A surface Ir atom (bonded to 9 Ir, and to Cl and Al of the adsorbate; 0.1 Å above the adsorbate-free surface's top heavy atom) beside intact adsorbed AlMeCl2 on bare Ir(111) slab (surface concentration Γ = 0.98 nm⁻²) was studied in r2SCAN ΔSCF on r2SCAN+rVV10 geometries (remark: its lab check passed, but had no case like this), where its EB(Ir 4f7/2) (EF = 0, calibrated to one experimental line) equals 60.57 eV, its binding energy offset of the iridium 4f7/2 photoemission peak from the substrate's own peak equals -0.24 eV, its initial-state component of the Ir 4f7/2 binding energy shift with respect to the substrate line equals -0.26 eV and its final-state relaxation term in BE(Ir 4f7/2) − BE(substrate Ir 4f7/2) equals 0.02 eV.